First-principles data

Formula  Space group  Case  Functional  Remark  Result
monoclinic S3Se7Sn3Zr2  Cm, no. 8  nanosheet, 1 layer  r²SCAN  doubtful: it includes the strain energy of another functional's geometry  formation energy -0.86 eV/atom
tetragonal AgCuGeTe4Zn  I-4, no. 82  -  AM05  -  density of states within about 0.4 eV of the Fermi level 0.191 states/eV per atom
orthorhombic calcium dioxide(001) surface  Immm, no. 71  13.7 Å film  GGA-PBEsol  -  calculated band gap 1.80 eV
Ag4Au3  -  thin (001)-oriented layer, about 12 Å thick  GGA-PBEsol  -  work function 4.58 eV
CaTlI3  P21/m  sheet, 1 layer  r²SCAN+rVV10  -  cleavage energy 0.23 J/m2
tetragonal Fe3Ni2Pt(110) surface  P4/mmm, no. 123  7.3 Å film  HSE  doubtful: it includes the strain energy of another functional's geometry  surface energy 2.09 J/m2
rhombohedral AuS2Ta14  R-3, no. 148  point defect Te_S, 1 in 4  GGA-PBEsol  -  density of states within about 0.4 eV of the Fermi level 0.682 states/eV per atom
orthorhombic Ag2CdGeSe2Te2  Fmm2, no. 42  -  HSE  -  calculated widest gap near the Fermi level 0.496 eV; calculated gap between filled and empty levels 0.496 eV